bare Ru(0001), reaction [C12H28NSi]* + HfCl4 → Cl* + [C12H28NSi]HfCl3* at a full inhibitor layer of (dimethylamino)dimethyl(octyl)silane (bound by SiMe2(nOct)(NMe2) → SiC12H28N* + ½ H2; 1.9 per nm²), 1.57 nm² cell; r2SCAN+rVV10 (remark: an unconfirmed saddle); Bader charge of the reacting Ru atom at the transition state: 0.04 e; Bader charge of the reacting N atom at the transition state: -1.44 e; Bader charge of the reacting Hf atom at the transition state: 2.38 e; Bader charge of the reacting Cl atom at the transition state: -0.60 e
Si0.5Ge0.5(100) with OH on the Si end and H on the Ge end of each dimer, placed on alternate sides of the row, reaction O-[C3H9Si]* + MoO2Cl2 → O-MoOCl2(O[C3H9Si])* at a full inhibitor layer of (dimethylamino)trimethylsilane (bound by SiMe3(NMe2) + H* → SiC3H9* + C2H7N; 3.3 per nm²), less one molecule per cell,, 1.22 nm² supercell; r2SCAN+rVV10 (remark: one random arrangement of the alloy); reacting Si-O distance at the transition state (shorter of two): 1.95 Å; reacting Si-O distance at the transition state (longer of two): 2.01 Å; reacting Mo-O distance at the transition state: 2.08 Å
a-Al2O3 with an OH site density of 7.2 sites/nm², reaction O-[C3H9Si]* + WOCl4 → O-WCl4(O[C3H9Si])* at a full inhibitor layer of (dimethylamino)trimethylsilane (bound by SiMe3(NMe2) + H* → SiC3H9* + C2H7N; 2.7 per nm²), 1.11 nm² supercell; r2SCAN+rVV10 (remark: one patch of a glass that a learned potential made; the slab has a lower form); reacting Si-O distance at the transition state (shorter of two): 1.95 Å; reacting Si-O distance at the transition state (longer of two): 2.14 Å; reacting W-O distance at the transition state: 1.97 Å
bare (110) face of tungsten, reaction [C6H5S]* + HfCl4 → Cl* + [C6H5S]HfCl3* at a full inhibitor layer of benzenethiol (bound by PhSH → C6H5S* + ½ H2; 2.0 per nm²), less one molecule per cell,, 1.48 nm² supercell, gas pressure 10 Pa; transition-state theory on optB88-vdW//r2SCAN+rVV10 (remark: not checked against measurements; a higher saddle may lie on the way; with estimated vibrations); log10 of the rate constant of the reaction from the adsorbed state in s⁻¹ (250 °C): 5.2
clean TiN(100), reaction GaMe3 → C3H8Ga* + H* (by C-H scission, on the surface's metal atoms; GaMe3 = trimethylgallium) at a full inhibitor layer of aniline (bound by aniline → C6H6N* + ½ H2; 4.5 per nm²), 1.78 nm² supercell, gas pressure 10 Pa; transition-state theory on rev-vdW-DF2//r2SCAN+rVV10 (remark: not checked against measurements; assumes that the H is carried off; from a constrained structure, not a true saddle; other bonds change too; with estimated vibrations); log10 of the net rate per site in s⁻¹, ignoring competing reactions (150 °C): -21.3; log10 of the net rate per site in s⁻¹, ignoring competing reactions (250 °C): -17.6; log10 of the net rate per site in s⁻¹, ignoring competing reactions (350 °C): -15.1
bare Pt(111), reaction Ru(EtCp)(dmpd) → Ru(EtCp)* + dmpd* (Ru(EtCp)(dmpd) = (2,4-dimethylpentadienyl)(ethylcyclopentadienyl)ruthenium), 1.07 nm² cell, gas at 10 Pa; transition-state theory on r2SCAN+rVV10 (remark: this method missed its lab check on sticking probabilities; a higher saddle may lie on the way; crowded by its periodic images; its electronic state is in doubt; the adsorbed molecule has a nearly broken bond; the saddle may be that of another motion; with estimated vibrations); log10 of the prefactor of the reaction from the adsorbed state in s⁻¹ (250 °C): 13.7; log10 of the rate constant of the reaction from the adsorbed state in s⁻¹ (250 °C): -0.9
a-HfO2 with an OH site density of 6.7 sites/nm², reaction Hf(NMe2)4 → HfC8H24N4(H)* (in which the surface's O-H bond parts, with what it took from the surface in brackets; Hf(NMe2)4 = tetrakis(dimethylamido)hafnium) at a full inhibitor layer of (dimethylamino)dimethyl(3,3,3-trifluoropropyl)silane (bound by SiMe2(C2H4CF3)(NMe2) + H* → SiC5H10F3* + C2H7N; 1.7 per nm²), 1.19 nm² supercell; HSE06-D3(BJ)//r2SCAN+rVV10 (remark: not checked against measurements; one patch of a glass that a learned potential made); transition-state energy (relative to the separated reactants): -0.08 eV; activation barrier (from the adsorbed state): 0.76 eV
bare (111) face of copper, bis(cyclopentadienyl)dimethylhafnium adsorbed on a full inhibitor layer of acetylacetone (enol) (bound by Hacac → C5H7O2* + ½ H2; 2.7 per nm²), 1.48 nm² supercell; transition-state theory on r2SCAN+rVV10 (remark: not checked against measurements; with estimated vibrations); Arrhenius activation energy of molecular desorption (250 °C): 0.53 eV; log10 of the prefactor of molecular desorption in s⁻¹ (250 °C): 17.8; log10 of the rate constant of molecular desorption in s⁻¹ (150 °C): 11.5; log10 of the rate constant of molecular desorption in s⁻¹ (250 °C): 12.7
bare C54-phase TiSi2(001), reaction Hf(NMe2)4 → C8H23HfN4* + H* (by C-H scission; Hf(NMe2)4 = tetrakis(dimethylamido)hafnium) at a full inhibitor layer of pyridine (bound by pyridine → C5H4N* + H*; 3.8 per nm²), less one molecule per cell,, 1.57 nm² supercell, gas pressure 10 Pa; transition-state theory on rev-vdW-DF2//r2SCAN+rVV10 (remark: not checked against measurements; assumes that the H is carried off; from a constrained structure, not a true saddle; its electronic state is in doubt; the slab has a lower form; with estimated vibrations); log10 of the net rate per site in s⁻¹, ignoring competing reactions (150 °C): -18.1; log10 of the net rate per site in s⁻¹, ignoring competing reactions (250 °C): -16.1; log10 of the net rate per site in s⁻¹, ignoring competing reactions (350 °C): -14.6
bare (110) face of molybdenum, reaction [C4H12O3Si]* + Mo(CO)6 → [C4H12O3Si]Mo(CO)5* + CO at a full inhibitor layer of butyltrihydroxysilane (bound by Si(nBu)(OH)3 → SiC4H11O3* + ½ H2; 5.2 per nm²), less one molecule per cell,, 1.54 nm² supercell; rev-vdW-DF2//r2SCAN+rVV10 (remark: not checked against measurements; from a constrained structure, not a true saddle; the reference layer relaxed to a lower form); transition-state energy (relative to the separated reactants): 4.63 eV; activation barrier (from the adsorbed state): 5.01 eV
bare (0001) face of cobalt, Mo(CO)6 adsorbed, 0.84 nm² supercell; rev-vdW-DF2//r2SCAN+rVV10 (remark: this method missed its lab check on desorption; a lower, reacted state exists); molecular adsorption energy (negative if bound): -2.34 eV
a-InGaZnO4 with an OH site density of 6.9 sites/nm², reaction O-H* + Hf(MeCp)2Me(OMe) → O-Hf(MeCp)2Me* + MeOH (Hf(MeCp)2Me(OMe) = methoxo(methyl)bis(methylcyclopentadienyl)hafnium), 1.16 nm² supercell; r2SCAN+rVV10 (remark: not checked against measurements; one patch of a glass that a learned potential made; the slab has a lower form); reaction energy (from the separated reactants to the adsorbed products): -1.91 eV; reaction energy (from the separated reactants to the separated products): -0.74 eV; desorption energy of the gaseous product: 1.17 eV